## TaSi5C4Ge2 in P3m1
DFT (PBEsol) results
cell volume per atom: 13 Å^3/atom

## ScNbAl4 in F-43m
r²SCANh results
cell volume per atom: 17 Å^3/atom

## Zr4InO2Se in P-6m2
SevenNet-0 (machine-learned potential) results
cell volume per atom: 16 Å^3/atom

## HfTaNbC3 in P3m1, +1.2% (11-20) biaxial strain
PET-MAD-S 1.6 (machine-learned potential) results
cell volume per atom: 12 Å^3/atom

## Rh2Sn3Pb in Fmm2, at 6 GPa
WC results
cell volume per atom: 19 Å^3/atom

## RuPtP in F-43m
DFT-LDA results
cell volume per atom: 14 Å^3/atom

## Nb2VRh in P4/mmm, +1.5% (001) biaxial strain
PET-OMAD-S (machine-learned potential) results
cell volume per atom: 16 Å^3/atom

## Nb2PtPd in I4/mmm
r2SCAN meta-GGA results
cell volume per atom: 16 Å^3/atom